Calculated properties

W<sub>2</sub>Te<sub>3</sub>S, 2D sheet | DFT (PBEsol) (remark: doubtful) | electron affinity: 3.43 eV